* HTB-iron(III) fluoride(010) surface [Cmcm]: r2SCAN+U surface energy 0.52 J/m²
* gallium ferrite(10-11) surface [P6$_3$/mmc]: r2SCAN+U surface energy 1.18 J/m²